Mg3AsP in P3m1 by a search for surface states (r2SCAN) (remark: a learned potential puts a cut that couldn't be used 0.26 J/m² lower) → computed band gap of the surface at the semilocal level 1.22 eV
ZnTaN2 in R3m, No. 160 by DFT (r2SCAN) (remark: the magnetic order is undecided) → largest atomic magnetic moment 0.23 Bohr magnetons, saturation magnetic polarisation J_s 0.18 T, magnitude of the spin polarization at the Fermi level 69 %, min(E_non-FM) − E_FM 4.6 meV per magnetic atom